Simulation summary

When Mg3Zr4 [I4/mmm, #139] is calculated with r2SCAN, the lattice parameter a is 3.079 angstrom, the cell parameter along the c axis is 34.13 angstrom, the crystal density is 4.493 g/cc, the average nearest-neighbor distance is 3.079 angstrom and the shortest interatomic distance d_min is 3.079 angstrom.
We ran r²SCAN+D3(BJ) on Sb substituting for S (site 2 of 5) in Zr3Ti2S10 [P-1] (1 in 20) and found that its lattice parameter a is 3.564 angstrom, its b is 6.898 angstrom, its cell parameter along the c axis is 13.68 angstrom, its average distance from the dopant site to its 3 nearest neighbors is 2.893 angstrom and its ΔV/V (per-atom volumes) is 1.076 %.